Computed values

With DFT-HSE06, we obtain for monoclinic HgB₂F₆ [C2/c] a computed band gap of 3.7 eV. With DFT-r2SCAN, we obtain for tetragonal Ga₈NiMg₂ [P4/mmm] a unscreened plasma energy of free electrons of 7.39 eV, a least unscreened plasma energy over polarisations of 6.59 eV, a lowest plasmon of 14.04 eV, a plasmonic quality −ε1/ε2 at 633 nm of 1.1, a sunlight absorbed by an opaque piece of 18 % and a daylight through a 10 nm film of 11 %. Calculations on triclinic Cu₆Pt₅ [P1] with DFT-r2SCAN yield a formation energy of -0.1 eV/atom. With DFT-r2SCAN, we obtain for cubic In₃RuY [Pm3̄m] an electrons per atom (filled shells, Y 4d) of 2.3, a band centre from the Fermi level (filled shells, Y 4d) of -2.36 eV, an electrons per atom (filled shells, Ru 4d) of 7.5, a band centre from the Fermi level (filled shells, Ru 4d) of -1.69 eV, an electrons per atom (filled shells, In 5s) of 1.0 and a band centre from the Fermi level (filled shells, In 5s) of -5.98 eV. Calculations on trigonal VMn₂Tl₃F₉ [P3̄m1] with r2SCAN+U yield a nearest neighbours (V–F) of 2.10 Å, a nearest neighbours (Mn–F) of 2.12 Å and a nearest neighbours (Tl–F) of 2.97 Å. Calculations on monoclinic NiSrP₂O₇ [P2₁/c] with r2SCAN+U yield a bulk over shear modulus of 1.68, a longitudinal sound speed of 5.81 km/s, a transverse sound speed of 3.35 km/s, a mean sound speed of 3.72 km/s, a Debye temperature of 476 K and a minimum lattice thermal conductivity of 1.3 W/(m K). With DFT-r2SCAN, we obtain for CaMgZn2Ga2 [P-3m1] a resistivity times mean free path along worst axis of 16.3 ×10⁻¹⁶ Ω m². With DFT-r2SCAN, we obtain for monoclinic Sn₃Au₃Sb [P2₁/m] an electrons per atom (filled shells, Au 5d) of 9.6, a band centre from the Fermi level (filled shells, Au 5d) of -4.99 eV, an electrons per atom (filled shells, Sn 5s) of 1.7, a band centre from the Fermi level (filled shells, Sn 5s) of -6.92 eV, an electrons per atom (filled shells, Sn 5p) of 2.5 and a band centre from the Fermi level (filled shells, Sn 5p) of -3.38 eV. With DFT-r2SCAN, we obtain for monoclinic SnGaInAu₃ [P2₁/m] a quadrupole coupling size (Ga) of 12.6 MHz, a highest NQR line (Ga) of 6.77 MHz, a field gradient Vzz (Sn) of 0.93 ×10²¹ V/m² and a field gradient's asymmetry (Sn) of 0.76. With r2SCAN+rVV10, we obtain for monoclinic Bi₂SeCl₂ [C2/m] an electrons per atom (filled shells, Bi 6s) of 2.0, a band centre from the valence band top (filled shells, Bi 6s) of -10.51 eV, an electrons per atom (filled shells, Bi 6p) of 2.4, an electrons per atom (filled shells, Se 4p) of 4.5, a band centre from the valence band top (filled shells, Se 4p) of -3.00 eV and an electrons per atom (filled shells, Cl 3p) of 5.5. Calculations on monoclinic AgBiS₂ (silver bismuth sulfide) [C2/c] with r2SCAN + spin-orbit coupling yield a valence spin splitting of 0.00 meV, a valence spin splitting coefficient α of 0.00 eV Å, a conduction spin splitting of 0.00 meV and a conduction spin splitting coefficient α of 0.00 eV Å. With DFT-r2SCAN, we obtain for Ta5Ge3C [P63/mcm] an interband ε2 (0.5 eV) of 77, an interband ε2 (0.75 eV) of 49, an interband ε2 (1 eV) of 42, an interband ε2 (1.25 eV) of 35, an interband ε2 (1.5 eV) of 30 and an interband ε2 (2 eV) of 22. With r2SCAN shifted to the HSE06 gap, we obtain for monoclinic ScSe₂ [C2/m] a refractive index at long wavelengths of 2.86, an electronic permittivity of 8.17, a refractive index at 589 nm of 3.56, a birefringence at long wavelengths of 0.415, a birefringence at 589 nm of 0.784 and an onset of direct absorption at 1 per μm of 2.01 eV. Calculations on trigonal MnBaPoO₆ [P312] with DFT-r2SCAN yield a sizes of spin moments (with spin-orbit coupling, Mn) of 2.46 μB. With r2SCAN+U, we obtain for orthorhombic MnP₃O₉ (manganese(III) metaphosphate) [Pccn] an electron effective mass of 1.70 m_e. With DFT-r2SCAN, we obtain for Sr2Mg2Ag [C2/c] a bulk modulus of 26 GPa. Calculations on orthorhombic NiY₁₀Si₅ [Fmm2] with DFT-r2SCAN yield a resistivity times mean free path along worst axis of 51.1 ×10⁻¹⁶ Ω m² and a spin polarisation of current of 15 %. Calculations on orthorhombic Bi₃YO₄Cl₄ [Pmm2] with r2SCAN+rVV10 yield an electron effective mass of 0.35 m_e. With DFT-r2SCAN, we obtain for hexagonal Ru₃Sc₃Ge₂Si [P6̄2m] a field gradient Vzz (Sc) of -1.24 ×10²¹ V/m², a field gradient's asymmetry (Sc) of 0.51, a quadrupole coupling size (Sc) of 6.61 MHz, a highest NQR line (Sc) of 1.38 MHz, a field gradient Vzz (Ru) of 6.85 ×10²¹ V/m² and a field gradient's asymmetry (Ru) of 0.28. Calculations on orthorhombic AlCu₄Si [Cmcm] with DFT-r2SCAN yield a plasma frequency of 6.94 eV, a rms Fermi velocity of 9.16 ×10⁵ m/s, a resistivity times mean free path of 9.74 ×10⁻¹⁶ Ω m², a lowest plasma frequency of 5.50 eV, a highest plasma frequency of 7.75 eV and a resistivity times mean free path along best axis of 8.09 ×10⁻¹⁶ Ω m². Calculations on Cr3Al9Si [P63/mmc] with DFT-r2SCAN yield a mean Bader basin volume (Cr) of 19.2 Å³, a mean Bader basin volume (Al) of 12.8 Å³ and a mean Bader basin volume (Si) of 18.2 Å³. With DFT-r2SCAN, we obtain for monoclinic V₅TlS₈ [Cm] an elastic constant (C11) of 115 GPa, an elastic constant (C12) of 34.8 GPa, an elastic constant (C13) of 39.4 GPa, an elastic constant (C22) of 145 GPa, an elastic constant (C23) of 41.0 GPa and an elastic constant (C33) of 115 GPa. Calculations on tetragonal Ga₃Au₄MgSr₂ [P4̄m2] with DFT-r2SCAN yield an elastic constant (C11) of 96.5 GPa, an elastic constant (C12) of 48.6 GPa, an elastic constant (C13) of 66.8 GPa, an elastic constant (C33) of 91.2 GPa, an elastic constant (C44) of 26.3 GPa and an elastic constant (C66) of 16.5 GPa. With DFT-r2SCAN, we obtain for tetragonal AuPt₂Mg [I4/mmm] an absorption of a small sphere in water (400 to 700 nm) of 19 μm²/μm³ and an absorption of a small sphere in water (700 to 1350 nm) of 4.6 μm²/μm³. Calculations on orthorhombic Np₂MnN₃ [Immm] with DFT-r2SCAN yield a volume of 13 Å³/atom. Calculations on KGd2NbO6 [C2/m] with DFT-r2SCAN yield an electron mass (along b) of 2.2 m_e, an electron mass (at 7° from c) of 12 m_e and an electron mass (at 7° from the normal to the bc plane) of 20 m_e. With DFT-r2SCAN, we obtain for AuGa [I4/mcm] an electrons per atom (filled shells, Au 5d) of 9.6, a band centre from the Fermi level (filled shells, Au 5d) of -4.98 eV, an electrons per atom (filled shells, Ga 4s) of 1.3, a band centre from the Fermi level (filled shells, Ga 4s) of -6.55 eV, an electrons per atom (filled shells, Ga 4p) of 2.2 and a band centre from the Fermi level (filled shells, Ga 4p) of -3.90 eV. Calculations on orthorhombic Tl₃Rb₅O [Cmcm] with r2SCAN shifted to the HSE06 gap + spin-orbit coupling yield a refractive index at long wavelengths of 3.66, an electronic permittivity of 13.4, a refractive index at 589 nm of 2.51, a birefringence at long wavelengths of 0.928, a birefringence at 589 nm of 0.439 and an onset of direct absorption at 1 per μm of 0.63 eV. Calculations on tetragonal GaPt₂Sc₃ [P4/mmm] with DFT-r2SCAN yield a mean Bader basin volume (Sc) of 10.7 Å³, a mean Bader basin volume (Pt) of 26.2 Å³ and a mean Bader basin volume (Ga) of 23.6 Å³. Calculations on La2NTe [P4/nmm] with r2SCAN+rVV10 yield an electrons per atom (filled shells, Te 5s) of 1.6, a band centre from the Fermi level (filled shells, Te 5s) of -12.22 eV, an electrons per atom (filled shells, Te 5p) of 4.5 and a band centre from the Fermi level (filled shells, Te 5p) of -3.97 eV. Calculations on Hg2CdZnS4 [I-42m] with r2SCAN shifted to the HSE06 gap yield a refractive index at long wavelengths of 2.56, an electronic permittivity of 6.58, a refractive index at 589 nm of 2.73, a birefringence at long wavelengths of 0.001, a birefringence at 589 nm of 0.045 and an onset of direct absorption at 1 per μm of 1.40 eV. With DFT-r2SCAN, we obtain for hexagonal In₃Cu₂IrMg₃ [P6̄2m] a bulk modulus of 80 GPa.